vitreous MgAl$_2$O$_4$, reaction Al-O + HF → Al-F + H-O of one molecule with one Al-O bond, bond with the minimum transition-state energy among those sampled by PBE0-D3(BJ) on r2SCAN+rVV10 geometries (remark: barely checked against measurements; a learned potential made the glass; probably about 0.2 eV too low, to judge by coupled cluster on molecules; the search is unsure in glasses with a metal; the molecule may have easier ways to react; the attacked bond doesn't fully break; a higher saddle may lie on the way; includes the molecule's move from another atom, where it may react more easily) => barrier to reaction from the molecule's energetically most favourable state beside the bond 0.11 eV
Si(100)-(2×1), with one H on each dimer atom, one impact of a neutral 15 eV Ar atom, incident along the normal, aimed at a point 0.1 Å from the middle of the widest gap between the top atoms, on a line that passes 1.91 Å from Si 1.2 Å below the top and 0.15 Å from Si 2.5 Å below the top, slab at 0 K, depths below the host's highest atom, negative above it by r2SCAN molecular dynamics (remark: one trajectory, not a mean) => substrate kinetic energy E$_k$ at 1.3 fs 0.00 eV, substrate kinetic energy E$_k$ at 8.9 fs 0.00 eV, substrate kinetic energy E$_k$ at 16.6 fs 0.01 eV, substrate kinetic energy E$_k$ at 24.3 fs 0.01 eV, substrate kinetic energy E$_k$ at 32.3 fs 0.07 eV, substrate kinetic energy E$_k$ at 41.5 fs 0.75 eV
3C-SiC [F$\bar{4}$3m], zinc atom occupying a silicon lattice site, 3C polytype, charge -1, spin 1/2, about C3v symmetry, nucleus: C with 3 Si at 1.86 Å and 1 Zn at 2.19 Å, with the most spin by HSE06 => ¹³C isotropic hyperfine parameter a$_{iso}$ 55.3 MHz, ¹³C anisotropic hyperfine parameter b (A∥ = a + 2b) 47.9 MHz, Voronoi spin population of the atom 0.510 electrons, spin-up minus spin-down s occupation in the atom's PAW sphere 0.017 electrons, local p-channel spin population (PAW-sphere projection) 0.270 electrons
gaseous Sc(SiH3)CpCl by ωB97X-D3(BJ) => permanent electric dipole moment (μ) 3.96 D
F diffusion along the coincidence interface of Rh(111) with bcc Ta(110), near-coincidence match 6:5, rotated through 19.5°, Ta layer strained in plane by -0.4% and -2.4% by r²SCAN (remark: this method missed its lab check; an idealized interface; metastable, as the host can rebuild around the defect; may depend on the cell's width) => vacancy-mediated migration barrier of substitutional F on Rh sites along [$\bar{1}$01], as an F–vacancy pair 1.28 eV
hexagonal La$_2$O$_3$, nitrogen–nitrogen complex (N$_{\mathrm{O}}$–N$_{\mathrm{O}}$), charge -1, spin 1/2, on the O site with 6 La at a mean 2.73 Å and the O site with 4 La at a mean 2.39 Å, about Cs symmetry, nucleus: La with 6 O at 2.37 to 2.76 Å and 1 N at 2.75 Å, 2.75 Å from the atom with the most spin by r2SCAN on HSE06 geometries (remark: this charge is never the stable one; the isotropic part lacks core polarization) => ¹³⁹La Fermi contact hyperfine coupling -21.1 MHz, b(¹³⁹La) (A∥ = a$_{iso}$ + 2b) -2.18 MHz
O at the Ru(0001)/β-Si$_3$N$_4$(0001) coincidence interface, Γ = 1/1.58 atoms/nm², 25:3 interface supercell, twisted by 30°, Si$_3$N$_4$ lattice strained 2.6% and 2.6% by RPBE (remark: the same calculation in r2SCAN missed its lab check; an idealized interface, with no sites tried inside the Si3N4; the fracture surfaces are metastable; includes a transfer of charge that parted faces wouldn't have) => change in ideal work of separation per segregant atom, Rice-Wang thermodynamic model, segregant on the Si$_3$N$_4$ fracture surface (negative if embrittling) 0.66 eV
H loss from adsorbed CH$_2$CHCH to give CH$_2$CCH* and H* on the Al/Rh termination of RhAl(110) after preadsorption of 5.9 Al(CH$_3$)/nm², slab area 1.01 × 10⁻¹⁴ cm² per cell by harmonic transition-state theory on r2SCAN+rVV10//rev-vdW-DF2 (remark: the same calculation in rev-vdW-DF2 missed its lab check on clean surfaces' barriers; the layer rearranges into a higher form than its reference, and a lower one may exist; an adsorbed state may be short-lived; the barrier may be far too high, as the path may not begin at the reactant's lowest pose; only an estimate, as no saddle converged) => 200 °C forward rate constant, log10(k/s⁻¹) 1.8, 300 °C forward rate constant, log10(k/s⁻¹) 3.7, 400 °C forward rate constant, log10(k/s⁻¹) 5.1
alpha-Al$_2$O$_3$ [R$\bar{3}$c], iron interstitial, total magnetization (μB): 2 for q = +4, 1 for q = +3 by HSE06 (remark: an unsure charge correction; such barriers missed their lab check, and real ones can be far lower) => classical hole-capture energy barrier from the crossing of the configuration-coordinate curves, initial charge +3 0.17 eV, Marcus activation energy for hole capture by the defect in charge state +3 0.17 eV
monoclinic (P21/c) HfO2 with Si on 3.12% of the cation sites and Ce on 3.12% of the cation sites, stress-free, one quasi-random Hf30SiCeO64 cell by r2SCAN+rVV10 (remark: not checked against measurements) => shortest axis of the pseudocubic unit cell 5.102 Å, intermediate-length cell edge in the pseudocubic setting 5.148 Å, long-axis lattice parameter of the pseudocubic cell 5.317 Å
a-InGaZnO (In:Ga:Zn = 3:1:1), O atom (neighbours In at 2.14 Å (which has 4 O), In at 2.14 Å (4 O), In at 2.17 Å (6 O), Zn at 2.19 Å (4 O); 1.96 Å from the defect) at an O vacancy holding one H (charge -1; as H on metal; the missing O was bonded to 3 In and 1 Zn; nearest metals In at 2.0 Å, Zn at 2.2 Å, In at 2.3 Å, In at 2.3 Å and Ga at 3.0 Å) by r²SCAN (remark: not checked against measurements; a learned potential made the glass; it may ionize in a larger cell; metals trap two of the electrons, and in HSE06 such forms are almost never as stable as charge +1; includes a lasting rearrangement of the glass; without the cell's charged background, about 0.2 eV higher per unit of positive charge; with the core hole its sign may differ) => initial-state ΔBE(O 1s) vs. the O mean in the defect-free film 0.08 eV, initial-state chemical shift of the O 1s XPS binding energy from the same atom's defect-free value 0.65 eV
lutetium atom replacing molybdenum in a free-standing 2H-MoS$_2$ monolayer by HSE06 (remark: not checked against measurements) => E$_f$(q = 0), μ_Lu = μ(hcp Lu), μ_Mo = μ(bcc Mo) 1.24 eV
single tin adatom at the B-type step edge, with its triangular microfacet, on platinum (111) by transition-state theory on PBEsol (remark: the same calculation in r2SCAN+rVV10 missed its lab check on barriers) => single-path rate of terrace migration by hopping at 25 °C 5.5e+08 s⁻¹, single-path rate of terrace migration by hopping at 100 °C 2.8e+09 s⁻¹, single-path rate of terrace migration by hopping at 250 °C 1.8e+10 s⁻¹, single-path rate of terrace migration by hopping at 400 °C 5e+10 s⁻¹
reaction Ru(tmm)(CO)3* → Ru(CH2C(CH)CH2)(CO)3* + H* on Ru(10-15) precovered with 2.4 tmm per nm², 1.69 nm² cell, tmm: trimethylenemethane by harmonic transition-state theory on r2SCAN+rVV10//rev-vdW-DF2 (remark: the same calculation in rev-vdW-DF2 missed its lab check on clean surfaces' barriers; a ligand is bound by another atom than usual; the barrier may be far too high, as the path may not begin at the reactant's lowest pose; may be too fast, as any rise to the separated fragments isn't counted) => 200 °C forward rate constant, log10(k/s⁻¹) 7.8, 300 °C forward rate constant, log10(k/s⁻¹) 9.0, 400 °C forward rate constant, log10(k/s⁻¹) 9.9
monoclinic HfO2(001) on amorphous SiO2, O vacancy with added 2 F (charge -2; 0.2 Å into the amorphous SiO2 from the interface; nearest its centre are F at 1.1 Å, F at 1.7 Å and O at 2.1 Å) in a stack by PBEsol on HSE06 geometries (remark: atoms' shifts narrowly missed their lab check; one small model of the interface; atoms move off their sites) => defect-induced O 1s BE shift in the initial-state approximation (one atom, 3.6 Å from the defect center) -0.49 eV, defect-induced Si 2p BE shift in the initial-state approximation (one atom, 3.7 Å from the defect center) -0.41 eV, initial-state O 1s core-level shift (CLS) in binding energy due to the defect for a single atom at 3.7 Å from its centre (lower in value of 2 inequivalent sites there) -0.69 eV, initial-state O 1s core-level shift (CLS) in binding energy due to the defect for a single atom at 3.7 Å from its centre (higher in value of 2 inequivalent sites there) -0.50 eV, defect-induced Hf 4f BE shift in the initial-state approximation (one atom, 3.7 Å from the defect center) -0.95 eV, defect-induced O 1s BE shift in the initial-state approximation (one atom, 4.2 Å from the defect center) -0.55 eV
hexagonal GaN, arsenic–manganese complex (As$_{\mathrm{N}}$–Mn$_{\mathrm{Ga}}$), charge state +2, S = 1, approximately C_3v symmetry by HSE06 => net spin magnetization summed over all As sites -0.15 electrons, net spin magnetization summed over all Ga sites 0.07 electrons, net spin magnetization summed over all Mn sites 2.46 electrons, net spin magnetization summed over all N sites -0.38 electrons
cubic Mo [Im$\bar{3}$m], interstitial O paired with Si substituting for Mo, 108-site supercell, pair distance 2.76 Å, no shared host neighbors, O coordinated to 5 Mo by r²SCAN => change in total relaxation volume on association of the two defects 1.2 Å³, largest displacement among the host lattice atoms 0.34 Å, QTAIM atomic charge q(Si) -0.48 e, minimum Si-Mo distance 2.59 Å, off-centre shift of silicon relative to its lattice site 0.25 Å, QTAIM atomic charge q(O) -1.25 e
the aqueous cleavage of the Ge-H bond of GeH2(SiH3)-H (a cluster model of SiGe) by acid hydrolysis with H3O⁺, 3 further explicit waters, etchant at 1 mol/L, direct path with no adduct by ωB97M-V/C-PCM//B3LYP-D4 (remark: this method missed its lab check; the change with temperature is unreliable; ωB97M-V's barriers for Ge and SiGe are far above those from measured etch rates) => log10 of the reaction rate per bond in 1/s from the Eyring equation at 80 °C with 1 M etchant -10.5, log10 of the reaction rate per bond in 1/s from the Eyring equation at 160 °C with 1 M etchant -7.7
cubic GaAl$_3$P$_4$ [P$\bar{4}$3m], erbium atom occupying a gallium lattice site, ordered compound, μ$_i$ set to the pure elements by rev-vdW-DF2 with HSE06 band edges (remark: the guest's 4f shell is frozen; not checked against measurements) => defect formation energy at mid-gap -0.21 eV, favored charge state for the Fermi level at the gap center 0.00 e
a-HfO$_2$ with 6.7 surface OH sites per nm², band of the symmetric Hf-O stretch of OH bonded to two Hf (mixed with the Hf-O stretch of OH bonded to Hf; one mode per cell) at the reacting site before the step O-H* + HfCl4 → O-HfCl3* + HCl, computational cell 1.2 nm² in area by r2SCAN+rVV10 (remark: such values missed their lab check in r2SCAN+rVV10; one small patch, and a learned potential made the glass; less sure, as it couples to atoms that were held) => harmonic vibrational wavenumber ν̃ 521 cm-1, harmonic frequency with H replaced by D 478 cm-1
Q³ α-cristobalite SiO$_2$(101) surface (4.9 SiOH nm⁻²), band of the umbrella of CH3 bonded to Al (2 modes per cell) at the reacting site after the step Hf-O-H* + AlMe3 → Hf-O-AlMe2* + CH4 (earlier: HfCl4 binds at O-H and loses Cl as HCl, then H2O replaces the grafted group's Cl with OH, releasing HCl (three times)), computational cell 1.6 nm² in area by rev-vdW-DF2 (remark: such values missed their lab check in r2SCAN+rVV10; the product may have lower forms) => intensity-weighted average harmonic wavenumber 1166 cm-1
a-InGaZnO (In:Ga:Zn = 5:1:6), Zn atom (bonded to 5 O; 3.60 Å from the defect) at an O vacancy holding two H (charge 0; as two H on metals; the missing O was bonded to 1 In and 2 Zn; nearest metals Zn at 1.9 Å, In at 2.1 Å, Zn at 2.1 Å, Zn at 2.8 Å and Zn at 3.0 Å) by r²SCAN (remark: such values missed their lab check; a learned potential made the glass; includes a lasting rearrangement of the glass) => ⁶⁷Zn NQCC (C_Q) 12.8 MHz, electric field gradient asymmetry parameter 0.27
near-interface V_Si in a SiO$_2$/Si$_{0.75}$Ge$_{0.25}$(110) stack (Si$_{0.75}$Ge$_{0.25}$ strained to Si), distance into Si$_{0.75}$Ge$_{0.25}$ from interface 1: 2.9 Å, first coordination shell of 2 Ge and 2 Si by HSE06 (remark: one site in one model; a metastable level; includes a wider rearrangement of the stack; the carrier is trapped on other atoms nearby; its rebonding leaves an atom further out short of a bond; not converged with the cell's size; this method missed its lab check) => E$_t$ − E$_v$ (0/-1), Si$_{0.75}$Ge$_{0.25}$ 0.78 eV, thermodynamic transition level (0/-1), energy below the conduction band edge of Si$_{0.75}$Ge$_{0.25}$ 0.11 eV, defect level (0/-1) above E$_V$ of a-SiO$_2$ 4.60 eV, trap level (0/-1) below E$_C$ of a-SiO$_2$ 2.87 eV
amorphous InGaZnO$_4$ generated with a cooling rate of 270 K/ps, Zn atom (bonded to 3 O; 3.97 Å from the defect) at an O vacancy with one H 4.0 Å away (charge +1; as H on metal; the missing O was bonded to 1 In and 2 Zn; the metals nearest to the vacant site are Zn at 1.8 Å, In at 2.2 Å, Zn at 2.3 Å, In at 2.8 Å and Ga at 3.1 Å) by r²SCAN (remark: such values missed their lab check; a learned potential made the glass; includes a lasting rearrangement of the glass) => ⁶⁷Zn NQCC (C_Q) 38.2 MHz, electric field gradient asymmetry parameter 0.58